Compound  Symmetry  System  Method  Remark  Result
Ca4 S1 Se1 Te2  #10  -  r2SCAN + SOC  -  equilibrium electron-hole pair density of the undoped crystal at 900 K 3.7e+15 cm⁻³
B6 Th1  #221  holes  r2SCAN + SOC  The undoped crystal's own electrons and holes change the coefficient by 10 μV/K or more up to 10²¹ per cm³ at 300 K, up to 10²¹ at 600 K and up to 10²¹ at 900 K, and the second set's often at heavier doping and lower temperature too. Those values, of which some even have their sign reversed, hang on the overlap, and on giving electrons and holes the same relaxation time. r2SCAN can close a real gap  Seebeck coefficient at 900 K and a carrier concentration of 1e+18 cm⁻³ -3 μV K⁻¹; Seebeck coefficient at 900 K and a carrier concentration of 1e+19 cm⁻³ -3 μV K⁻¹; Seebeck coefficient at 900 K and a carrier concentration of 1e+20 cm⁻³ -3 μV K⁻¹; Seebeck coefficient at 900 K and a carrier concentration of 1e+21 cm⁻³ -4 μV K⁻¹